Simulation summary

Formula	Symmetry	System	Method	Remark	Result
octafluorocyclobutane adsorbed on Si(100)-(2×1), with one OH and one H on each dimer, and every OH on the same side of the row	-	coverage 0.85 per nm², intact	ωB97M-V//r2SCAN+rVV10	not checked against measurements	binding energy to the surface (negative if bound) -0.39 eV
fluorinated bixbyite In2O3(111), with 3.4 F per nm²	-	ligand transfer F* + HI → I* + HF, which hands I to a top In atom (originally bonded to 3 O and 3 F), 1.78 nm² cell	ωB97M-V//r2SCAN+rVV10	r2SCAN+rVV10 missed its lab check on barriers	energy barrier from the adsorbed state 0.70 eV; energy of the transition state relative to the isolated reactants 0.41 eV; reverse activation barrier relative to the adsorbed products 2.09 eV; effective activation energy Ea,eff (largest uphill climb from any state to a later one, desorption included) 1.02 eV
amorphous SiO2 with 1.4 free OH per nm²	-	ligand transfer O* + SO2Cl2 → O-SO2Cl* + Cl*, which hands Cl to a top Si atom (originally bonded to 4 O), 1.45 nm² cell	r2SCAN+rVV10	one patch of a glass that a learned potential made; the site is in a strained three-membered ring; the surface is metastable, as it has a lower form	difference in zero-point energy between the transition state and the adsorbed state (TS minus adsorbed) -0.03 eV; zero-point energy correction to the transition-state energy, relative to the separated reactants 0.01 eV; ΔZPE_ads (before reaction) 0.04 eV; ZPE(product) − ZPE(separated reactants) 0.05 eV
alpha-GeTe	R3m	Pt on Ge's site, in the growth that favours it most, with chemical potentials relative to the elements of -1.45 eV for Pt and -0.08 eV for Ge	r2SCAN+rVV10 with HSE06 band edges	not converged with the cell's size; not checked against measurements	energy of formation for net charge -3 with the electron chemical potential at the VBM 3.20 eV
reaction Hf(MeCp)(NH2)* → Hf(MeCp)(NH)* + H* on Hf/N-terminated HfN(100)	-	-	rev-vdW-DF2	the barrier may be too low, as DFT didn't follow the whole path	nitrogen-hydrogen distance in the activated complex (bond being broken) 1.40 angstrom; abs(ν_imag) at the TS, rigid slab 1321 cm^-1; q_Bader(ads) at the TS -0.31 e; change in forward activation energy on including zero-point energy -0.15 eV
single Mo adatom at a close-packed Mo(110) step with Zn occupying half of the edge sites in alternation	-	-	r2SCAN+rVV10	the adatom is metastable, as it's lower once it enters or rearranges the surface; the slab's magnetism may be an artefact; the added element's arrangement is assumed	relative energy of the lower-edge step site (terrace = 0) -0.672 eV
reaction CN* → C* + N* on N/Ti-terminated TiN(100)	-	-	harmonic transition-state theory on r2SCAN+rVV10//rev-vdW-DF2	the same calculation in rev-vdW-DF2 missed its lab check on barriers; a much lower path may exist	log10(kf/s⁻¹) at 200 °C -25.7; log10(kf/s⁻¹) at 300 °C -19.1; log10(kf/s⁻¹) at 400 °C -14.5; log₁₀(k_−1/s⁻¹), reverse step, per site with θ = 1 for each reacting adsorbate, T = 300 °C 6.2
gaseous MoBr2(CO)2	-	name: dibromodicarbonylmolybdenum	B2GP-PLYP-D3(BJ)//ωB97X-D3(BJ)	the singlet is spin-contaminated, so the true gap is probably about twice this	electronic energy difference (singlet minus triplet) 0.17 eV
Fe adatom on a free-standing 1T-PtS2 monolayer with a nearest-neighbour S divacancy across the layer, one vacancy in the top and one in the bottom face	-	transition state for permeation through the layer	r2SCAN+rVV10	-	sheet deformation energy 2.90 eV
wurtzite-structure Al0.75Sc0.25N with 8.33% of its cation sites occupied by La	-	(0001) thin film under -2% biaxial strain, one quasirandom Al32Sc12La4N48 supercell	HSE06 on r2SCAN+rVV10 geometries	this method missed its lab check	computed band gap (counting any defect levels) 3.85 eV
alpha-alumina	R-3c, no. 167	substitutional F impurity at the O site (FO), net charge -1, off-centre F in the optimised geometry, akin to an interstitial with an adjacent vacancy	HSE06	-	2nd shortest F–O distance, counting neighbors of F and of its unrelaxed position 2.26 angstrom; F–O stretching force constant for the 2nd nearest O atom among the neighbors of F and of its initial site 7.5 eV/Å²; interatomic distance from F to its 3rd nearest O among the neighbours of F and of its original site 2.30 angstrom; F–O stretching force constant for the 3rd nearest O among the neighbors of F and of its initial site 5.8 eV/Å²; interatomic distance from F to its 3rd nearest Al among the neighbours of F and of its original site 2.40 angstrom; F–Al stretching force constant for the 3rd nearest Al among the neighbors of F and of its initial site 0.0 eV/Å²
the aqueous cleavage of the Al-N bond of Al(OH)2(H2O)-NHAl(OH)2(H2O) (a cluster model of AlN) by HF with H3O⁺	-	3 further explicit waters, etchant at 1 mol/L, its parts already together, a path on which the metal first binds the new group	ωB97M-V/SMD//B3LYP-D4	this method missed its lab check; includes the metal's uptake of water; the metal may hold too few waters; forms with a further bridge, which can be much lower, were left out	electronic energy ΔE of the prereaction complex referenced to the free reactants -167.1 kJ mol⁻¹; electronic energy change from the isolated reactants to the first TS (aluminum–fluorine bond formation and hydrogen transfer) -93.1 kJ mol⁻¹; Eel(intermediate) − Eel(separated reactants) with the bond intact and a new non-H2O ligand on the metal -204.5 kJ mol⁻¹; relative electronic energy of transition state 2 (Al-N scission and H transfer, separated reactants as zero) -124.4 kJ mol⁻¹; electronic energy of the post-reactive complex measured from the reactants at infinite separation -221.5 kJ mol⁻¹
solid Hf(C9H27Si4)(NMe2)3 (C9H27Si4 has SMILES C[Si](C)(C)[Si-]([Si](C)(C)C)[Si](C)(C)C)	-	molecular crystal, space group R3c, 2 formula units per primitive cell	r2SCAN+rVV10//rev-vdW-DF2	the same calculation in rev-vdW-DF2 missed its lab check on differences between like compounds; melting and decomposition are ignored	vapour pressure at 25 °C expressed as log₁₀(p/Pa) -6.4; vapour pressure at 125 °C expressed as log₁₀(p/Pa) -0.3; vapour pressure at 175 °C expressed as log₁₀(p/Pa) 1.7; vapour pressure at 225 °C expressed as log₁₀(p/Pa) 3.2; sublimation temperature at 1 Torr vapor pressure 462 K
amorphous oxide of Ga and Zn in the atomic ratio 1:2	-	H atom (neighbours Zn at 1.62 Å (which has 4 O), Zn at 1.69 Å (3 O); nearest O at 2.20 and 2.65 Å) at interstitial H (charge 0; as H on metal; nearest metals Zn at 1.6 Å, Zn at 1.7 Å, Ga at 2.6 Å, Zn at 2.7 Å and Zn at 2.9 Å)	r²SCAN	a learned potential made the glass; the structure isn't a minimum in HSE06; this form is never the stable one in HSE06	¹H isotropic hyperfine parameter a 284 MHz; A_min(¹H) (hyperfine principal value of smallest magnitude) 283 MHz; intermediate-magnitude principal value of the ¹H hyperfine tensor 284 MHz; largest-magnitude eigenvalue of the ¹H hyperfine matrix 286 MHz
zinc oxide	-	defect pair of H in an interstitial position and the O vacancy (H(i)–V(O)), net magnetization 0 μB (q = +3), 1 μB (q = +2), metastable geometry for q = +2	r²SCAN	one charge is never the lowest (negative U); the pair isn't bound at some charges; from an extrapolated curve; such barriers missed their lab check, and real ones can be far lower	height of the crossing point above the initial-state minimum in the configuration coordinate diagram, electron capture at q = +3 0.04 eV; activation barrier for capture of an electron at charge +3, Marcus model 0.07 eV; Marcus hole-capture barrier, q = +2 0.00 eV
hexagonal Al3 Zr4	P6/mmm, no. 191	C in an interstitial position (C(i))	RPBE + defect scattering theory	not checked against measurements	Tr(Δρ0)/(3c) (c → 0) 46.5 μΩ cm per at.%
delta-zirconium dihydride	-	r2SCAN lattice parameters and atomic positions	PBEsol	the lattice has imaginary phonons at 295 K in one or more functionals	average Fermi velocity 2.77 ×10⁵ m/s
pristine W(110)	-	reaction Mo(PhEt)2 → C16H19Mo* + H* (by C-H scission; Mo(PhEt)2 = bis(ethylbenzene)molybdenum) at a full inhibitor layer of pyridine (bound by pyridine → C5H4N* + ½ H2; 4.7 per nm²), 1.48 nm² periodic slab model	r2SCAN+rVV10	the inhibitors move aside, over an unknown barrier	interatomic distance between the reacting carbon and hydrogen atoms at the transition state 1.56 angstrom; interatomic distance between the reacting hydrogen and tungsten atoms at the transition state 1.83 angstrom; interatomic distance between the reacting carbon and tungsten atoms at the transition state 2.43 angstrom
cesium-I	-	r2SCAN lattice parameters and atomic positions	r²SCAN	-	average Fermi velocity 6.34 ×10⁵ m/s
orthorhombic tungsten aluminum boride	Cmcm, no. 63	r2SCAN cell and atomic positions, with b > a > c	HSE06	-	ρ₀λ product along a (constant mean free path approximation) 14.6 ×10⁻¹⁶ Ω m²; ρ₀λ product along b (constant mean free path approximation) 65.8 ×10⁻¹⁶ Ω m²; ρ₀λ product along c (constant mean free path approximation) 25.0 ×10⁻¹⁶ Ω m²; ρ0λ from the directionally averaged conductivity in the constant-mean-free-path approximation 24.3 ×10⁻¹⁶ Ω m²
a-HfO2 with an OH site density of 6.7 sites/nm²	-	full inhibitor layer of benzotriazole (bound by benzotriazole + OH* → C6H4N3* + H2O), 1.19 nm² slab cell, inhibitor loading 4.2 molecules/nm²	HSE06-D3(BJ)//r2SCAN+rVV10	r2SCAN+rVV10 missed its lab check on layers' densities and losses; one patch of a glass that a learned potential made	average reaction energy per molecule -0.52 eV; ΔE for re-adding the most weakly bound molecule to the layer -0.19 eV
gas-phase ion-pair formation e⁻ + SrMe2 → SrMe⁺ + CH3⁻ + e⁻	-	-	CCSD(T)//ωB97X-D3(BJ)	not checked against measurements	0 K thermochemical threshold energy 7.08 eV
hexafluoroacetylacetone (enol) adsorbed on 4H-SiC(0001), with one OH on each top Si atom	-	adsorbed without dissociation, 1.02/nm²	r2SCAN+rVV10	an idealized termination	adsorption-induced deformation energy of the surface 0.02 eV; adsorbate strain energy (distortion/interaction analysis) 0.03 eV; E_int between the deformed adsorbate and surface -0.75 eV; nonlocal dispersion contribution to the adsorption energy -0.46 eV
Gd in place of Hf at the 180° domain wall on (010) in polar orthorhombic (Pca21) HfO2	-	with the tetragonal pattern reversed and the polar layers in register, which is locally Pbca, charge -1, defect at (0, 0, 0) of the non-polar parent's cell, one defect per 53 Å² of wall	PBEsol on r2SCAN+rVV10 geometries	not checked against measurements; uncorrected for its images' field, which can attract the wall	domain-wall binding energy of the defect (positive = bound) 0.048 eV; magnitude of the defect energy difference between the two domains 0.001 eV